Simulation summary

1. Ir(111)-(2×2) with 0.25 ML of O in fcc sites, surface Ir atom (bonded to 9 Ir, and to S of the adsorbate; 1.0 Å below the adsorbate-free surface's top heavy atom) beside intact adsorbed SF4, coverage 0.98 per nm²: r2SCAN+rVV10 (remark: at best metastable, as a reacted form is lower) minimum Ir–Ir bond length 2.72 angstrom, longest Ir-Ir bond distance 2.90 angstrom, Ir–S bond length to the adsorbate 2.23 angstrom